Calculated properties

| formula | case | functional | remark | O 1s BE shift (initial state only) vs. mean O BE of the defect-free film [eV] | ΔEB(O 1s, initial state) with respect to the same site in the defect-free cell [eV] |
|---|---|---|---|---|---|
| amorphous In-Ga mixed oxide with a molar In-to-Ga ratio of 1:1 | O atom (bonded to 2 In and 1 Ga; 2.83 Å from the defect) at an O vacancy holding two H (charge 0; as two H on metals; the missing O was bonded to 3 Ga; nearest metals Ga at 1.6 Å, Ga at 2.1 Å, Ga at 2.4 Å, In at 3.3 Å and Ga at 3.4 Å) | r²SCAN | not checked against measurements; a learned potential made the glass; includes a lasting rearrangement of the glass; with the core hole its sign may differ | -0.13 | -0.13 |